Computed values

compound; symmetry; method; result
rhombohedral Rb2CdHf3O8; R3m; r2SCAN; "minimum hafnium–oxygen bond distance d_min 2.08 angstrom; minimum cadmium–oxygen bond distance d_min 2.19 angstrom; minimum rubidium–oxygen bond distance d_min 2.78 angstrom"
trigonal Ti4Al2ON; P-3m1; r2SCAN; "minimum titanium–nitrogen bond distance d_min 2.07 angstrom; minimum titanium–oxygen bond distance d_min 2.14 angstrom; minimum titanium–aluminum bond distance d_min 2.77 angstrom"
monoclinic Ba2AsTe5; Cm; r2SCAN+rVV10; "minimum arsenic–tellurium bond distance d_min 2.63 angstrom; distance between nearest tellurium atoms 2.80 angstrom; minimum barium–tellurium bond distance d_min 3.57 angstrom"
orthorhombic Y2CuGe3; Fmmm; r2SCAN; "minimum copper–germanium bond distance d_min 2.28 angstrom; minimum yttrium–germanium bond distance d_min 3.10 angstrom"
monoclinic Rb2CeU2S6; C2/m; r2SCAN+rVV10; "minimum uranium–sulfur bond distance d_min 2.76 angstrom; minimum cerium–sulfur bond distance d_min 2.85 angstrom; minimum rubidium–sulfur bond distance d_min 3.35 angstrom"
tetragonal MgRh2Zn2; P4/mbm; r2SCAN; "minimum rhodium–zinc bond distance d_min 2.50 angstrom; minimum magnesium–zinc bond distance d_min 2.71 angstrom"
orthorhombic ZnCr2O(PO4)2; Pnma; r2SCAN+U; "minimum phosphorus–oxygen bond distance d_min 1.49 angstrom; minimum chromium–oxygen bond distance d_min 1.91 angstrom; minimum zinc–oxygen bond distance d_min 2.02 angstrom"
ScIr3Ge7; R-3c; r2SCAN; "minimum iridium–germanium bond distance d_min 2.51 angstrom; minimum scandium–iridium bond distance d_min 3.16 angstrom"
CaTi2N3; Immm; r2SCAN; "minimum titanium–nitrogen bond distance d_min 1.93 angstrom; minimum calcium–nitrogen bond distance d_min 2.66 angstrom"
monoclinic Tl3BiPo; P21/m; r2SCAN+rVV10; "distance between nearest bismuth atoms 3.11 angstrom; minimum thallium–polonium bond distance d_min 3.26 angstrom; minimum thallium–bismuth bond distance d_min 3.28 angstrom"
monoclinic Ti4NbN5; C2/m; r2SCAN; "minimum titanium–nitrogen bond distance d_min 2.09 angstrom; minimum niobium–nitrogen bond distance d_min 2.18 angstrom"
Cs3Nd2ErS6; C2/m; r2SCAN+rVV10; "minimum erbium–sulfur bond distance d_min 2.75 angstrom; minimum neodymium–sulfur bond distance d_min 2.86 angstrom; minimum cesium–sulfur bond distance d_min 3.45 angstrom"